Calculated properties

CsKO (space group Cmcm) by r²SCAN => net spin moment 0.0 μ_B/atom